Task: estimate the r2SCAN result for TiMoN₂ [P6̄m2, No. 187].
Answer: ΔEf -1.08 eV/atom

Q: What does SevenNet-0 (machine-learned potential) give for NaCl-type calcium selenide (+1.2% biaxial strain in the (001) plane)?
A: The E_strained − E_unstrained is 2.184 meV atom⁻¹ and the average of the two in-plane principal stresses (tension taken as positive) is 1.069 GPa.

Task: estimate the PBEsol result for ordered In₀.₅Al₀.₅N [Pmc2₁, No. 26].
Answer: average volume per atom 12.8 Å^3/atom

Task: estimate the PET-OMat-S (machine-learned potential) result for T2-MgAl₂C₂ (at 8 GPa).
Answer: lattice thermal conductivity at 300 K, averaged over x, y and z 23.95 W/m-K, basal-plane (⊥ c) lattice thermal conductivity at T = 300 K 25.65 W/m-K, c-axis lattice thermal conductivity at 300 K 20.56 W/m-K and isotropic average of the lattice thermal conductivity tensor at 300 K in the absence of isotopic disorder 24.87 W/m-K

Task: estimate the PBEsol result for wurtzite ZnO [P63mc] (+1% biaxial strain in the (0001) plane).
Answer: out-of-plane strain ε⊥ for the (0001) orientation -1.039 %

Task: estimate the r2SCAN result for TiGe₃ [I4/mmm, No. 139].
Answer: DOS within ~0.2 eV of EF 0.567 states/eV per atom and Fermi-surface average of vF 5.410 10⁵ m/s

Task: estimate the PBE0@PBE result for GaBP₂ [P3m1, No. 156].
Answer: calculated lowest direct band-gap energy E_dir 2.531 eV

In the lab, unstrained AlAs (cubic, F-43m) shows a smallest direct gap of 2.95 eV.
Q: What does HSE06@PBE give for zinc blende aluminum arsenide [F4̄3m, No. 216] (-0.5% uniaxial strain along [111])?
A: The calculated lowest direct band-gap energy E_dir is 2.796 eV.